First-principles data

Task: estimate the PBEsol result for a trigonal CoCuGa3(11-20) slab in No. 156 (thickness t = 4.1 Å).
Answer: work function 4.66 eV

Q: What does PBEsol give for the (001) surface of CrB-type VB in Cmcm (7.4 Å film)?
A: The work function is 4.05 eV.

Task: estimate the LDA result for the (110) surface of Cr3Te in Fm-3m (4.2 Å film).
Answer: work function 4.39 eV

Task: estimate the PBEsol result for an anatase-type tin dioxide(001) slab in No. 141 (thickness t = 10.4 Å) (remark: doubtful: the k-mesh, or the interpolation on it, may be too coarse).
Answer: work function 6.03 eV
Experimentally, SnO2 (P42/mnm) has a work function of 4.9 eV.

Q: What does LDA give for a rutile vanadium dioxide(100) slab (thickness t = 9.2 Å)?
A: The work function is 6.03 eV.
In experiments on VO2 (P21/c), the work function is 4.81 eV.

Q: What does PW91 give for the (001) surface of C54 TiSi2 in Fddd (10.6 Å film)?
A: The work function is 3.70 eV.
In the lab, TiSi2 (Fddd) shows a work function of 3.95 eV.

Q: What does PBE+D3(BJ) give for a beta-tin nitride(0001) slab (thickness t = 8.6 Å)?
A: The work function is 5.57 eV.

Task: estimate the PBEsol result for a trigonal Si3C2Ge(11-20) slab in No. 156 (thickness t = 9.8 Å).
Answer: work function 4.53 eV

Q: What does PBEsol give for a monoclinic VW2Si6(010) slab in No. 12 (thickness t = 4.5 Å)?
A: The work function is 4.56 eV.

Task: estimate the PBEsol result for an orthorhombic PtNiGeSi(010) slab in No. 26 (thickness t = 5.9 Å).
Answer: work function 4.80 eV

Q: What does r2SCAN+rVV10 give for a tetragonal LaRhGe3(100) slab in No. 107 (thickness t = 8.8 Å)?
A: The work function is 4.17 eV.

Q: What does PBE give for a tetragonal ZnIn2(101) slab in No. 140 (thickness t = 10.5 Å)?
A: The work function is 3.93 eV.